Computed values

a free-standing (001) film of 6 cation layers cut from monoclinic (P21/c) Hf0.5Zr0.5O2, Hf and Zr in alternate planes, 2×1 cell, bare, doped with 1 Ba for Hf and 1 O vacancy per 53 Å² cell, dopants in the second cation layer at the face with the lower vacuum level before doping
functional: r2SCAN+rVV10
remark: not checked against measurements
mean effective coordination number (ECoN) of Ba: 7.6
mean Ba bond distance: 2.653 Å
average Bader charge of Ba: 1.56 e
minimum distance between Ba and the oxygen vacancy: 1.50 Å
mean bond-vector change far from the dopant atoms: 0.03 Å